4H-SiC, Si-vacancy-assisted migration of Si-site Se, path: the lowest for long-range travel within one plane, charge +1 by DFT-HSE06 (remark: a rival form or path lies close; not checked against measurements) => migration volume ΔV_m = ∂E_m/∂P 10.5 Å^3
amorphous HfO₂ with 6.7 OH per 100 Å² of surface, reaction [C6H6N]* + Hf(MeCp)2Me(OMe) → Me* + [C6H6N]Hf(MeCp)2(OMe) (Hf(MeCp)2Me(OMe) = methoxo(methyl)bis(methylcyclopentadienyl)hafnium) at a full inhibitor layer of aniline (bound by aniline + OH* → C6H6N* + H2O; 4.2 per nm²), slab cell with a surface area of 1.19 nm² by r²SCAN+rVV10 (remark: not checked against measurements; one patch of a glass that a learned potential made) => reaction energy before product desorption, relative to the separated reactants -0.55 eV, reaction energy including product desorption, relative to the separated reactants 0.38 eV
gas-phase reaction SiH3(tBu) → SiH2 + isobutane by transition-state theory on CCSD(T)//PBE0-D3(BJ) (remark: not checked against measurements) => log10 k∞ (s⁻¹) at 200 °C -17.3, log10 k∞ (s⁻¹) at 300 °C -11.8, log10 k∞ (s⁻¹) at 400 °C -8.0
SrNiSn₃ [I4mm], relaxed using the r2SCAN functional by r²SCAN + spin-orbit coupling => a-axis ρ₀λ figure of merit in the constant-mean-free-path approximation 19.6 ×10⁻¹⁶ Ω m², c-axis ρ₀λ figure of merit in the constant-mean-free-path approximation 23.6 ×10⁻¹⁶ Ω m², resistivity-mean free path product ρλ in the constant-λ approximation (from the orientationally averaged conductivity) 20.8 ×10⁻¹⁶ Ω m²
pristine Rh(111), F atom (bonded to W; one of 3 alike) of intact adsorbed WF6, adsorption density 1.01 nm⁻² by RPBE ΔSCF on r²SCAN+rVV10 geometries (remark: not checked against measurements) => F 1s core-level shift (CLS) from F bound to W in gas-phase WF₆ after conversion to the vacuum scale by adding the adsorbate-free surface's work function -4.51 eV
CoSi2, B step (close-packed, with a triangular microfacet) on the (111) surface, fluorite structure, unreconstructed, terrace ending in a whole Si-Co-Si layer, one layer high, from the vicinal (110) surface with terraces 4.3 Å wide, second lowest-energy edge termination in PBEsol at midway chemical potentials, whose least coordinated atom is Si with 3 neighbours, with 1 more Si atom per period than the crystal and its terraces would have by DFT-PBEsol => step relaxation energy per period (unrelaxed minus relaxed) 105 meV, additional missing neighbours per period along the step compared with the terraces (within 2.76 Å) 5.33, repeat distance along the step 3.76 Å, height of the surface step 3.07 Å
gaseous Ir(dmae)⁻, anion of: (2-dimethylaminoethoxo)iridium by ωB97M-V//ωB97X-D3(BJ) (remark: a ground state's spin is unsure) => ground-state multiplicity 4
Ti2AlN [P63/mmc], H trapped at a vacancy of Ti, H next to 1 Al and 2 Ti, including the vacancy's formation, H taken from H2 gas, removed Ti referred to the pure element by DFT-r2SCAN (remark: not checked against measurements) => solution energy without ZPE correction 3.29 eV, dissolution energy including zero-point vibrational energy 3.38 eV
a single Ru adatom on Ru(0001) with Sn in a quarter of its top layer by transition-state theory on PBEsol (remark: not checked against measurements; functionals disagree on its spin; the added element's arrangement is assumed) => jump rate per path along the easiest diffusion direction at 25 °C 0.00012 s⁻¹, jump rate per path along the easiest diffusion direction at 100 °C 0.22 s⁻¹, jump rate per path along the easiest diffusion direction at 250 °C 1200 s⁻¹, jump rate per path along the easiest diffusion direction at 400 °C 150000 s⁻¹
bare Cu(111), surface Cu atom (bonded to 9 Cu, and to F of the adsorbate; level with the adsorbate-free surface's top heavy atom; one of 3 alike) beside intact adsorbed MoF6, coverage 1.14 per nm² by PBEsol ΔSCF on r²SCAN+rVV10 geometries (remark: its lab check passed, but had no case like this) => Cu 2p3/2 core-level binding energy (CLBE, Fermi-level reference, aligned to one measured peak) 932.29 eV, XPS chemical shift of Cu 2p3/2 from the substrate component -0.52 eV
sinoite (Si₂N₂O), (V_Si–V_O) defect complex, charge -1, spin 1/2, about C1 symmetry, nucleus: Si with 1 O at 1.63 Å and 3 N at 1.69 to 1.76 Å, 1.69 Å from the atom with the most spin by PBEsol on HSE06 geometries => spin density integrated over the atom's Voronoi cell 0.008 electrons
pseudomorphic Al film on Pt(100), 3-monolayer film by r²SCAN+rVV10 => WF 4.47 eV, d_min(first layer–Pt_sub) 2.56 Å, average Bader charge of the first-layer atoms 1.45 e, magnitude of the Hirshfeld spin moment per top-layer atom 0.00 Bohr magnetons
NiSi [Pnma], suspended (010)-oriented film, 1.84 nm in thickness,, 11-atomic-layer slab, ordered N adsorption on the top side at a coverage of 3.5 × 10¹⁴ atoms/cm², conduction along [001] at 300 K by DFT-r2SCAN (remark: not checked against measurements) => ballistic conductance normalised to width 7.93 G₀/nm, ballistic conductance per unit cross-sectional area 0.334 ×10¹⁵ S/m², bulk-normalized ballistic conductance per area 0.666, σ/σ_bulk in the constant relaxation time approximation with τ = τ_bulk 0.417, fraction of the adsorbate-free film's ballistic conductance along the same lattice direction 0.760
α-AlF₃(011̄2) (CN = 5 site), reaction Al* + 3 F* + 2 Al(CH3)3(g) → Al vacancy + 3 AlF(CH3)2(g) at a top Al atom (originally bonded to 5 F), A = 1.92 nm² per surface cell by r²SCAN+rVV10 (remark: this method missed its lab check on which materials etch) => overall reaction energy per atom removed 5.16 eV
bulk HfF4 [C2/c], etch reaction HfF4(s) + 2 HCl(g) → HfF2Cl2(g) + 2 HF(g) by rev-vdW-DF2//r²SCAN+rVV10 (remark: only r2SCAN+rVV10 has a lab check's verdict) => overall reaction energy per atom removed 2.39 eV
monoclinic (P21/c) ZrO2 with Mn on 3.12% of the cation sites and compensating vacancies on 1.56% of the O sites, stress-free, one quasi-random Zr31MnO63 cell by DFT-HSE06 => average clamped static dielectric constant 19.0, smallest eigenvalue of the static ε_r tensor at zero strain change 16.3, intermediate principal clamped static permittivity ε^S 19.7, highest principal static k value at fixed strain 21.0